First-principles data

Measurements on unstrained CuS2Sb (Pnma) find a band gap of 1.5 eV (approximate).
Task: estimate the HSE06 result for CuS$_2$Sb [Pnma, #62] (sheared by +3.6% between the [100] and [001] axes).
Answer: calculated electronic band gap 1.5 eV